At the r2SCAN level, BiPt4Sr (space group F-43m) shows a Drude plasma energy ħΩ_p of 3.07 eV, an RMS Fermi velocity of 2.81 ×10⁵ m/s and an interconnect figure of merit ρλ of 17.0 ×10⁻¹⁶ Ω m².
At the r2SCAN level, Ca6Pd2Bi (space group Immm) shows a Drude plasma energy ħΩ_p of 2.25 eV, an RMS Fermi velocity of 3.07 ×10⁵ m/s, an interconnect figure of merit ρλ of 34.7 ×10⁻¹⁶ Ω m², a minimum plasma frequency of 1.52 eV, a maximum plasma energy ħω_p of 3.17 eV and a ρλ product along the best axis of 21.6 ×10⁻¹⁶ Ω m².
According to r2SCAN, Ca8AsP5 (space group I-4) has a Drude plasma energy ħΩ_p of 1.92 eV, an RMS Fermi velocity of 2.01 ×10⁵ m/s and an interconnect figure of merit ρλ of 30.8 ×10⁻¹⁶ Ω m².
At the r2SCAN level, Y8P3NSe3 (space group R-3m) shows a Drude plasma energy ħΩ_p of 2.92 eV, an RMS Fermi velocity of 3.86 ×10⁵ m/s, an interconnect figure of merit ρλ of 25.2 ×10⁻¹⁶ Ω m², a minimum plasma frequency of 2.28 eV, a maximum plasma energy ħω_p of 3.19 eV and a ρλ product along the best axis of 21.6 ×10⁻¹⁶ Ω m².
At the r2SCAN level, CuNi3 (space group R-3m) shows a Drude plasma energy ħΩ_p of 6.05 eV, an RMS Fermi velocity of 3.86 ×10⁵ m/s, an interconnect figure of merit ρλ of 6.39 ×10⁻¹⁶ Ω m², a minimum plasma frequency of 5.83 eV, a maximum plasma energy ħω_p of 6.48 eV and a ρλ product along the best axis of 5.45 ×10⁻¹⁶ Ω m².
At the r2SCAN level, Ag8Cu (space group Immm) shows a Drude plasma energy ħΩ_p of 8.70 eV, an RMS Fermi velocity of 13.6 ×10⁵ m/s, an interconnect figure of merit ρλ of 9.12 ×10⁻¹⁶ Ω m², a minimum plasma frequency of 8.49 eV, a maximum plasma energy ħω_p of 8.80 eV and a ρλ product along the best axis of 9.01 ×10⁻¹⁶ Ω m².
At the r2SCAN level, GaNi5 (space group C2/m) shows a Drude plasma energy ħΩ_p of 5.21 eV, an RMS Fermi velocity of 3.60 ×10⁵ m/s, an interconnect figure of merit ρλ of 8.42 ×10⁻¹⁶ Ω m², a minimum plasma frequency of 4.91 eV, a maximum plasma energy ħω_p of 5.49 eV and a ρλ product along the best axis of 7.84 ×10⁻¹⁶ Ω m².
At the r2SCAN level, Ga2Ir2NiCoTi2 (space group P-4m2) shows a Drude plasma energy ħΩ_p of 3.45 eV, an RMS Fermi velocity of 3.65 ×10⁵ m/s, an interconnect figure of merit ρλ of 15.4 ×10⁻¹⁶ Ω m², a minimum plasma frequency of 3.44 eV, a maximum plasma energy ħω_p of 3.47 eV and a ρλ product along the best axis of 15.3 ×10⁻¹⁶ Ω m².
At the r2SCAN level, AuAg2Y3 (space group P4/mmm) shows a Drude plasma energy ħΩ_p of 4.97 eV, an RMS Fermi velocity of 6.43 ×10⁵ m/s, an interconnect figure of merit ρλ of 13.1 ×10⁻¹⁶ Ω m², a minimum plasma frequency of 4.75 eV, a maximum plasma energy ħω_p of 5.08 eV and a ρλ product along the best axis of 12.4 ×10⁻¹⁶ Ω m².
According to r2SCAN, Zr2CBi (space group R3m) has a Drude plasma energy ħΩ_p of 4.99 eV, an RMS Fermi velocity of 6.42 ×10⁵ m/s, an interconnect figure of merit ρλ of 13.3 ×10⁻¹⁶ Ω m², a minimum plasma frequency of 2.82 eV, a maximum plasma energy ħω_p of 5.78 eV and a ρλ product along the best axis of 9.93 ×10⁻¹⁶ Ω m².
According to r2SCAN, RhScGe (space group P4/nmm) has a Drude plasma energy ħΩ_p of 3.12 eV, an RMS Fermi velocity of 3.89 ×10⁵ m/s, an interconnect figure of merit ρλ of 20.6 ×10⁻¹⁶ Ω m², a minimum plasma frequency of 2.77 eV, a maximum plasma energy ħω_p of 3.72 eV and a ρλ product along the best axis of 16.2 ×10⁻¹⁶ Ω m².
At the r2SCAN level, Cr2VB2 (space group P4/mbm) shows a Drude plasma energy ħΩ_p of 4.33 eV, an RMS Fermi velocity of 3.35 ×10⁵ m/s, an interconnect figure of merit ρλ of 9.54 ×10⁻¹⁶ Ω m², a minimum plasma frequency of 4.15 eV, a maximum plasma energy ħω_p of 4.41 eV and a ρλ product along the best axis of 9.26 ×10⁻¹⁶ Ω m².